BaSrCuGe, (11-20) film, about 9 Å thick (on the ordered crystal's own axes), with Li for the outermost Ba by SOGGA => electronic DOS in a window of about ±0.2 eV centered on the Fermi energy 0.579 states/eV per atom, spin polarization near the Fermi level 4.31 %, largest on-site spin moment 0.009 Bohr magnetons
Ag₃AuBi₄Sr₄ (P4̄3m) by r2SCAN => arithmetic mean of the Voigt and Reuss shear moduli 18.81 GPa, Young's modulus (Voigt–Reuss–Hill average) 49.41 GPa, formation energy referenced to the F4̄3m phases of SrAuBi and SrAgBi 2.007 meV atom⁻¹, ν (Hill average) 0.314, polycrystalline longitudinal sound velocity 2.991 km/s, transverse acoustic velocity v_T in polycrystalline form 1.558 km/s
C₄CrMo₄Ta (P2/m) by MACE-MPA-0 (machine-learned potential) => transverse acoustic velocity v_T in polycrystalline form 3.502 km/s, Debye characteristic temperature from elastic data 518.1 K
D03 AlFe₃, Mg_{Al} center, sublattice concentration 1/8 by PET-OMat-S (machine-learned potential) => ΔE_sub 1.71 eV
C₄HfNbTa₂ (Pmm2), neutral V_{Nb} center, 32-site supercell by HSE06 (remark: doubtful) => electronic DOS in a window of about ±0.4 eV centered on the Fermi energy 0.206 states/eV per atom
Ti4InBiN2 (P-6m2), (11-20) surface, 8.0 Å film by r2SCAN => γ_surf 1.35 J/m²
Al₇Pd₂Y₃ (R3̄m) by PBEsol => incompressibility 99 GPa
Co₂MoSi₃Ti₃ (010) surface (Amm2), 21.5 Å thick film by HSE06 => electronic DOS in a window of about ±0.2 eV centered on the Fermi energy 0.395 states/eV per atom
Al₃C (R3̄m), Ge_{Al} center (12-fold site), sublattice concentration 1/21 by WC => electronic DOS in a window of about ±0.4 eV centered on the Fermi energy 0.228 states/eV per atom
Br₃ClH₈La₄ (Pm) by HSE06+D3 => average volume per atom 18.4 Å^3/atom
As₃Cd₄Na (112̄0) surface (R3̄m), 6.7 Å thick film by LDA (remark: doubtful: it includes the strain energy of another functional's geometry) => γ_surf 0.63 J/m²
AgF₁₂Nb₂ (P1̄), 2D form, layer count 1 by vdW-DF2 => electronic DOS in a window of about ±0.2 eV centered on the Fermi energy 0.375 states/eV per atom